DFT results

[Zr(C$_{3}$H$_{2}$O$_{4}$)(OH)$_{2}$(H$_{2}$O)$_{3}$] in aqueous solution, distorted pentagonal bipyramidal, singlet, ligand bound by 2 carboxyl O; ligand, in any protonation state: malonate
functional: B3LYP-D4/C-PCM with no outer waters
bond length from Zr to the ligand's carboxyl O: 2.151 Å
shortest bond length from Zr to hydroxide: 1.988 Å
longest bond length from Zr to hydroxide: 2.038 Å
shortest bond length from Zr to water: 2.312 Å
longest bond length from Zr to water: 2.360 Å